Task: estimate the PET-OMAD-S (machine-learned potential) result for Pd2AuZn3 (space group P4/mmm) (+1.5% biaxial strain in the (001) plane).
Answer: volume 14.3 Å³ per atom

Task: estimate the PBEsol result for AuInSe2 (space group R-3m, rhombohedral).
Answer: volume 27.2 Å³ per atom